Relaxed structures from a DFT study of the aqueous equilibrium [Hf(OH)4(H2O)2] + C6H13NO4 ⇌ [Hf(C6H10NO4)(OH)(H2O)2] + 3 H2O; ligand, in any protonation state: bicinate

They can include metastable forms and fragments. Learned potentials proposed many of the starting structures.

A dissolved species (6 C, 13 H, 1 Hf, 1 N and 6 O atoms, singlet), relaxed in B3LYP-D4 in a continuum of water:
27
pbc="F F F"
Hf -1.679 -0.055 -0.391
N 0.661 -0.361 0.306
C 1.446 0.872 0.031
C 0.644 2.121 0.34
O -0.627 2.049 -0.345
C 1.106 -1.49 -0.555
C 0.649 -1.234 -1.993
O -0.664 -0.715 -1.987
C 0.651 -0.693 1.743
C -0.528 -0.05 2.471
O -1.521 0.302 1.714
O -0.521 0.07 3.696
H 1.711 0.883 -1.033
H 2.382 0.866 0.613
H 0.418 2.224 1.41
H 1.186 3.019 0.016
H 0.619 -2.398 -0.173
H 2.2 -1.634 -0.498
H 1.325 -0.527 -2.506
H 0.692 -2.184 -2.553
H 1.594 -0.419 2.24
H 0.517 -1.779 1.861
O -3.189 1.007 -1.183
O -2.622 -1.778 0.056
H -3.152 1.932 -1.461
H -2.741 -2.482 -0.596
H -0.558 2.453 -1.225

A dissolved species (6 C, 13 H, 1 Hf, 1 N and 6 O atoms, singlet), relaxed in B3LYP-D4 in a continuum of water:
27
pbc="F F F"
Hf 0.413 0.866 -1.313
N -0.144 -0.47 0.718
C -0.229 -1.86 0.209
C 0.924 -2.105 -0.761
O 1.005 -1.029 -1.673
C -1.443 0.088 1.16
C -1.393 1.61 1.048
O -0.877 1.966 -0.218
C 0.923 -0.295 1.722
C 2.039 0.66 1.305
O 1.963 1.176 0.122
O 2.96 0.895 2.094
H -1.18 -1.953 -0.333
H -0.228 -2.596 1.032
H 0.758 -3.06 -1.291
H 1.879 -2.201 -0.211
H -1.697 -0.233 2.186
H -2.216 -0.296 0.479
H -2.408 2.022 1.191
H -0.753 2.036 1.845
H 0.506 0.079 2.67
H 1.397 -1.261 1.954
O 1.298 2.014 -2.7
O -1.423 0.296 -2.51
H -2.111 0.953 -2.707
H 1.382 2.977 -2.729
H -1.344 -0.278 -3.29

A dissolved species (6 C, 15 H, 1 Hf, 1 N and 7 O atoms, singlet), relaxed in B3LYP-D4 in a continuum of water:
30
pbc="F F F"
Hf -1.222 0.049 0.427
N 1.089 0.338 -0.446
C 1.96 -0.628 0.271
C 1.146 -1.868 0.611
O -0.064 -1.473 1.22
C 1.437 1.749 -0.142
C 0.862 2.133 1.217
O -0.487 1.725 1.276
C 1.053 0.097 -1.894
C -0.266 0.582 -2.485
O -1.248 0.665 -1.646
O -0.366 0.834 -3.689
H 2.858 -0.865 -0.325
H 2.292 -0.156 1.205
H 1.732 -2.517 1.288
H 0.947 -2.459 -0.305
H 2.53 1.903 -0.187
H 0.977 2.383 -0.914
H 1.44 1.66 2.033
H 0.948 3.226 1.351
H 1.099 -0.986 -2.088
H 1.904 0.565 -2.417
O -2.167 -0.579 2.446
O -1.987 -1.858 -0.717
O -3.196 0.693 0.411
H -3.437 1.28 -0.319
H -3.137 -0.583 2.497
H -2.063 -2.683 -0.211
H -1.855 -1.428 2.801
H -2.782 -1.799 -1.27

A dissolved species (6 C, 15 H, 1 Hf, 1 N and 7 O atoms, singlet), relaxed in B3LYP-D4 in a continuum of water:
30
pbc="F F F"
Hf -1.172 -0.045 -1.18
N 0.663 -0.084 0.643
C 1.664 -1.108 0.259
C 2.12 -0.898 -1.169
O 0.929 -0.714 -1.948
C 0.012 -0.46 1.92
C -1.209 0.399 2.161
O -2.075 0.324 1.008
C 1.275 1.263 0.732
C 0.545 2.334 -0.068
O -0.399 1.929 -0.848
O 0.889 3.516 0.041
H 2.535 -1.088 0.938
H 1.187 -2.092 0.354
H 2.763 -0.012 -1.278
H 2.672 -1.78 -1.524
H -0.29 -1.514 1.849
H 0.718 -0.36 2.764
H -1.753 0.061 3.053
H -0.952 1.459 2.296
H 2.305 1.243 0.35
H 1.348 1.596 1.778
O -1.12 0.065 -3.228
O -1.462 -2.006 -0.78
O -3.13 0.46 -1.481
H -0.788 -2.659 -0.555
H -3.69 0.693 -0.728
H -1.945 0.35 -3.642
H 1.121 -0.528 -2.881
H -2.761 -0.344 1.164

A dissolved species with 12 outer waters (6 C, 39 H, 1 Hf, 1 N and 19 O atoms, singlet), relaxed in B3LYP-D4 in a continuum of water:
66
pbc="F F F"
Hf 0.024 -0.364 -0.075
N 2.336 0.095 -0.86
C 3.262 -0.837 -0.17
C 2.529 -2.135 0.119
O 1.295 -1.83 0.753
C 2.59 1.513 -0.495
C 1.995 1.805 0.873
O 0.668 1.3 0.928
C 2.351 -0.073 -2.321
C 1.038 0.436 -2.895
O 0.072 0.515 -2.058
O 0.916 0.724 -4.098
H 4.174 -1 -0.769
H 3.56 -0.38 0.782
H 3.146 -2.775 0.773
H 2.347 -2.698 -0.815
H 3.671 1.734 -0.522
H 2.099 2.151 -1.242
H 2.597 1.339 1.672
H 1.998 2.893 1.05
H 2.418 -1.143 -2.572
H 3.208 0.435 -2.792
O -1.112 -1.185 1.65
O -0.405 -2.14 -1.44
O -1.977 0.248 -0.377
H -2.087 1.093 -0.86
H -2.037 -0.896 1.826
H -0.459 -2.994 -0.944
H -0.843 -1.838 2.357
H -1.226 -2.027 -1.977
O -1.147 3.331 0.602
H -1.519 3.175 -0.288
H -0.489 2.602 0.718
O -0.423 -2.816 3.64
H 0.473 -2.391 3.708
H -0.252 -3.724 3.349
O -2.656 -1.146 -2.598
H -3.522 -1.579 -2.584
H -2.582 -0.643 -1.741
O 1.832 -1.35 3.395
H 1.684 -1.467 2.423
H 1.417 -0.477 3.593
O -1.976 1.098 -4.224
H -0.999 1.013 -4.267
H -2.262 0.274 -3.772
O -0.082 -4.13 0.396
H 0.421 -3.343 0.733
H -0.844 -4.212 0.989
O 0.617 1.127 3.692
H -0.271 1.276 4.094
H 0.478 1.209 2.721
O -3.58 -0.011 1.62
H -3.1 0.122 0.739
H -4.403 -0.482 1.421
O -3.087 2.596 2.459
H -3.389 1.711 2.155
H -2.409 2.87 1.793
O -1.865 1.738 4.748
H -2.383 0.967 5.027
H -2.326 2.074 3.936
O 3.065 0.576 -5.833
H 2.989 -0.285 -6.269
H 2.307 0.604 -5.203
O -2.365 2.64 -1.93
H -3.291 2.922 -1.96
H -2.212 2.165 -2.785

A dissolved species with 12 outer waters (6 C, 39 H, 1 Hf, 1 N and 19 O atoms, singlet), relaxed in B3LYP-D4 in a continuum of water:
66
pbc="F F F"
Hf 0.395 -0.015 0.345
N 2.614 0.352 -0.748
C 3.563 -0.676 -0.249
C 2.785 -1.927 0.123
O 1.697 -1.548 0.943
C 3.024 1.724 -0.352
C 2.603 1.99 1.087
O 1.234 1.648 1.232
C 2.398 0.261 -2.2
C 1.037 0.837 -2.562
O 0.207 0.955 -1.593
O 0.76 1.128 -3.739
H 4.349 -0.88 -0.996
H 4.049 -0.281 0.652
H 3.444 -2.633 0.658
H 2.423 -2.443 -0.786
H 4.11 1.862 -0.491
H 2.509 2.438 -1.009
H 3.215 1.402 1.794
H 2.76 3.056 1.323
H 2.383 -0.796 -2.504
H 3.195 0.762 -2.774
O -0.478 -0.836 2.245
O -0.271 -1.633 -1
O -1.544 0.779 0.508
H -1.764 1.491 -0.124
H -1.081 -0.261 2.784
H -0.222 -2.619 -0.818
H -0.041 -1.519 2.802
H -1.05 -1.479 -1.604
O -0.729 5.136 2.327
H -1.692 5.223 2.382
H -0.556 4.728 1.438
O 1.005 -2.971 2.977
H 1.421 -2.499 2.186
H 1.695 -3.069 3.649
O -0.04 3.865 0.024
H -0.796 3.538 -0.508
H 0.362 3.055 0.413
O -2.098 1.116 3.122
H -2.056 1.144 2.13
H -1.374 1.734 3.387
O -0.742 -4.817 1.954
H -0.113 -4.192 2.392
H -1.618 -4.558 2.278
O -1.995 1.229 -3.668
H -2.385 1.478 -4.52
H -1.012 1.247 -3.801
O -2.251 2.806 -1.387
H -3.133 3.203 -1.337
H -2.224 2.311 -2.241
O -2.484 -1.239 -2.454
H -3.031 -1.017 -1.659
H -2.376 -0.399 -2.956
O -0.318 -4.24 -0.712
H -1.134 -4.328 -1.255
H -0.56 -4.477 0.215
O 0.13 2.725 3.499
H 0.553 2.322 2.699
H -0.172 3.608 3.189
O -2.441 -4.05 -2.511
H -2.51 -3.073 -2.588
H -3.329 -4.343 -2.256
O -3.699 -0.675 -0.064
H -2.886 -0.174 0.238
H -3.715 -1.482 0.471

A dissolved species with 12 outer waters (6 C, 37 H, 1 Hf, 1 N and 18 O atoms, singlet), relaxed in B3LYP-D4 in a continuum of water:
63
pbc="F F F"
Hf 0.099 -0.198 1.288
N 2.207 -1.216 1.974
C 3.322 -0.334 1.532
C 2.99 1.127 1.78
O 1.706 1.416 1.207
C 2.203 -2.513 1.248
C 1.815 -2.283 -0.211
O 0.786 -1.304 -0.289
C 2.19 -1.384 3.441
C 1.273 -0.376 4.13
O 0.395 0.191 3.364
O 1.361 -0.174 5.342
H 3.47 -0.479 0.456
H 4.256 -0.615 2.047
H 2.946 1.365 2.853
H 3.753 1.77 1.321
H 1.449 -3.148 1.734
H 3.181 -3.019 1.322
H 2.679 -1.948 -0.807
H 1.469 -3.236 -0.645
H 3.201 -1.327 3.873
H 1.784 -2.376 3.687
O -1.059 1.182 0.383
O -1.321 -1.496 1.875
H -0.812 1.964 -0.157
H -1.812 -2.068 1.241
H 1.793 1.922 0.324
O -2.997 0.182 -1.267
H -2.33 0.497 -0.605
H -2.582 -0.613 -1.646
O -1.146 -1.977 -2.053
H -0.847 -2.762 -2.536
H -0.405 -1.746 -1.427
O -0.596 0.029 -3.968
H -0.888 -0.677 -3.348
H -1.182 0.795 -3.767
O -2.896 2.482 1.924
H -3.764 2.085 1.759
H -2.257 1.928 1.406
O 1.688 0.31 -2.398
H 0.937 0.294 -3.035
H 1.361 -0.23 -1.644
O 1.869 2.642 -1.048
H 1.832 1.842 -1.636
H 0.971 3.042 -1.13
O -0.798 -0.8 -6.59
H -0.76 -0.506 -5.647
H -1.724 -1.044 -6.733
O -2.264 2.059 -3.074
H -2.989 2.419 -3.607
H -2.677 1.408 -2.445
O -0.746 3.462 -1.228
H -1.313 3.086 -1.94
H -1.341 4.011 -0.661
O -2.477 4.776 0.466
H -2.68 4.003 1.052
H -2.069 5.435 1.048
O -1.266 -2.832 4.239
H -0.334 -2.914 4.49
H -1.252 -2.333 3.381
O -2.704 -3.053 0.021
H -2.487 -3.994 0.104
H -2.209 -2.748 -0.774

A dissolved species with 12 outer waters (6 C, 37 H, 1 Hf, 1 N and 18 O atoms, singlet), relaxed in B3LYP-D4 in a continuum of water:
63
pbc="F F F"
Hf -0.489 -0.569 1.151
N 1.645 -1.257 2.097
C 2.649 -0.199 1.792
C 2.061 1.186 2
O 0.82 1.271 1.285
C 1.944 -2.525 1.379
C 1.695 -2.339 -0.116
O 0.529 -1.549 -0.309
C 1.483 -1.456 3.552
C 0.332 -0.638 4.127
O -0.531 -0.206 3.255
O 0.232 -0.45 5.338
H 2.944 -0.297 0.741
H 3.548 -0.339 2.415
H 1.862 1.397 3.062
H 2.756 1.95 1.626
H 1.254 -3.285 1.774
H 2.977 -2.862 1.57
H 2.55 -1.846 -0.608
H 1.57 -3.327 -0.588
H 2.41 -1.231 4.102
H 1.234 -2.509 3.749
O -1.631 0.664 0.011
O -1.874 -2.002 1.52
H -1.184 1.265 -0.606
H -2.192 -2.573 0.806
H 0.882 1.885 0.472
O -1.547 3.663 -1.384
H -2.035 3.522 -0.546
H -1.978 3.058 -2.031
O -3.062 -0.471 -2.012
H -2.65 -0.122 -1.185
H -2.407 -1.142 -2.31
O -0.934 -2.215 -2.533
H -1.047 -3.176 -2.575
H -0.408 -2.038 -1.712
O 0.99 2.729 -0.831
H 1.127 1.971 -1.452
H 0.1 3.101 -1.056
O 0.444 -0.681 -4.419
H -0.171 -0.014 -4.805
H -0.115 -1.285 -3.881
O 1.454 0.393 -2.125
H 1.139 0.076 -3.01
H 1.072 -0.247 -1.483
O -2.719 1.92 -3.259
H -3.595 2.247 -3.516
H -2.883 1.027 -2.849
O -1.761 -3.477 3.824
H -0.824 -3.537 4.06
H -1.775 -2.936 2.996
O -1.211 1.279 -5.465
H -0.677 2.052 -5.705
H -1.757 1.574 -4.695
O -2.761 2.865 1.111
H -2.475 1.975 0.781
H -3.73 2.84 1.115
O -1.652 2.416 3.691
H -1.289 1.514 3.586
H -2.057 2.616 2.82
O 4.175 0.383 -1.706
H 3.201 0.362 -1.868
H 4.344 -0.405 -1.167

A dissolved species with 12 outer waters (6 C, 41 H, 1 Hf, 1 N and 20 O atoms, singlet), relaxed in B3LYP-D4 in a continuum of water:
69
pbc="F F F"
Hf 0.129 0.03 -0.381
N -1.678 1.794 -0.379
C -1.401 2.656 0.793
C 0.094 2.914 0.885
O 0.809 1.7 0.729
C -1.534 2.544 -1.654
C -1.059 1.614 -2.757
O 0.079 0.918 -2.285
C -2.991 1.139 -0.292
C -2.973 -0.257 -0.887
O -1.821 -0.762 -1.134
O -4.044 -0.862 -1.074
H -1.964 3.604 0.737
H -1.731 2.114 1.688
H 0.319 3.369 1.865
H 0.419 3.638 0.116
H -0.773 3.321 -1.512
H -2.482 3.042 -1.918
H -0.798 2.208 -3.649
H -1.85 0.907 -3.058
H -3.272 1.017 0.763
H -3.783 1.733 -0.775
O 1.532 -1.033 1.248
O -1.125 -0.445 1.392
O 0.548 -1.956 -1.043
O 2.377 0.2 -1.026
H 2.402 -1.239 0.873
H 1.714 -0.463 2.038
H -0.964 -0.11 2.318
H -1.407 -1.401 1.485
H -0.092 -2.265 -1.702
H 2.557 1.019 -1.544
H 2.692 -0.55 -1.585
O 4.22 2.097 3.138
H 4.017 2.338 2.198
H 4.961 1.474 3.085
O 2.26 2.426 -2.626
H 2.185 3.22 -2.076
H 1.374 1.977 -2.554
O 3.342 2.727 0.628
H 2.458 2.274 0.598
H 3.852 2.32 -0.087
O 0.442 -4.075 0.573
H 0.557 -3.273 -0.014
H 1.182 -4.04 1.198
O 0.85 -0.776 -4.265
H 0.622 -0.133 -3.544
H 1.587 -1.292 -3.887
O 1.727 0.886 3.127
H 2.627 1.26 3.27
H 1.397 1.313 2.293
O -1.42 -2.289 -3.478
H -0.654 -1.791 -3.842
H -1.726 -1.74 -2.727
O -1.797 -2.995 1.71
H -1.006 -3.462 1.338
H -2.543 -3.199 1.093
O 2.733 -2.071 -2.482
H 3.36 -2.777 -2.27
H 1.924 -2.214 -1.904
O -3.816 -3.437 -0.118
H -3.5 -4.042 -0.806
H -3.904 -2.563 -0.568
O -0.799 0.224 3.953
H -0.9 -0.713 4.242
H 0.163 0.411 3.923
O -1.411 -2.444 4.409
H -0.71 -3.037 4.717
H -1.59 -2.721 3.481

A dissolved species with 12 outer waters (6 C, 41 H, 1 Hf, 1 N and 20 O atoms, singlet), relaxed in B3LYP-D4 in a continuum of water:
69
pbc="F F F"
Hf -0.008 0.166 0.008
N -1.816 1.91 0.383
C -1.397 2.699 1.565
C 0.107 2.914 1.507
O 0.748 1.672 1.28
C -1.846 2.755 -0.842
C -1.453 1.94 -2.063
O -0.25 1.256 -1.764
C -3.099 1.224 0.589
C -3.15 -0.107 -0.139
O -2.033 -0.555 -0.585
O -4.227 -0.718 -0.244
H -1.939 3.66 1.619
H -1.643 2.115 2.461
H 0.446 3.352 2.462
H 0.375 3.631 0.711
H -1.11 3.559 -0.719
H -2.838 3.219 -0.964
H -1.301 2.618 -2.92
H -2.244 1.227 -2.348
H -3.226 0.994 1.656
H -3.957 1.843 0.282
O 1.612 -0.933 1.381
O -1.039 -0.577 1.859
O 0.373 -1.703 -0.949
O 2.178 0.492 -0.79
H 1.515 -1.912 1.377
H 2.504 -0.748 1.048
H -0.575 -0.351 2.704
H -1.328 -1.537 1.884
H -0.347 -2.039 -1.516
H 2.301 1.385 -1.187
H 2.455 -0.162 -1.475
O 0.838 -3.521 0.875
H 0.668 -2.953 0.063
H 1.388 -4.265 0.588
O -1.388 -1.281 -4.87
H -0.577 -0.764 -4.618
H -1.104 -1.864 -5.589
O -3.618 -3.435 -0.184
H -3.912 -2.495 -0.241
H -3.113 -3.556 -1.007
O 0.756 0.173 -4.037
H 1.432 -0.461 -3.726
H 0.403 0.57 -3.198
O -1.728 -3.136 1.847
H -0.871 -3.479 1.509
H -2.379 -3.283 1.119
O 0.402 0.578 3.838
H 1.163 0.037 4.155
H 0.712 1 3.004
O 3.326 2.047 1.801
H 3.756 2.257 0.958
H 2.369 1.872 1.565
O 1.839 2.958 -1.909
H 2.126 3.031 -2.831
H 0.992 2.441 -1.94
O 2.434 -1.565 -2.552
H 1.665 -1.798 -1.947
H 3.086 -2.277 -2.474
O -1.964 -2.547 -2.477
H -1.795 -2.144 -3.362
H -2.175 -1.79 -1.888
O 2.547 -0.935 4.734
H 3.271 -0.686 4.105
H 2.372 -1.871 4.557
O 4.499 -0.082 3.011
H 4.715 -0.737 2.331
H 4.077 0.672 2.52
